Calculations on YbRhAl (Pnma) with r2SCAN meta-GGA yield a reflectance (450 nm) of 53 %, a reflectance (550 nm) of 55 %, a reflectance (633 nm) of 56 % and a reflectance (650 nm) of 57 %.